Task: estimate the transition-state theory on r2SCAN+rVV10 (no better than guessing on published processes) result for the initial uptake of MoCl5 after the inhibitor (dimethylamino)trimethylsilane (100 Pa; a full layer wherever it stays) on bare Mo(110) versus dried amorphous SiO2, with strained, exposed Si and 1.4 free OH per nm² (precursor at 10 Pa) (remark: this method missed its lab check on sticking probabilities; first steps on ideal surfaces, not a film's selectivity; one patch of a glass that a learned potential made; the limits are for a further step that takes 1 s or no time; the slab has a lower form; this approach missed its lab check on selectivity; uptake on Mo(110) may be too high).
Answer: lower limit of log10 of the uptake rate on Mo(110) over that on dried SiO2 (400 °C) 6.6, lower limit of log10 of the uptake rate on Mo(110) over that on dried SiO2 (550 °C) 6.2, upper limit of log10 of the uptake rate on Mo(110) over that on dried SiO2 (400 °C) 8.5 and upper limit of log10 of the uptake rate on Mo(110) over that on dried SiO2 (550 °C) 10.1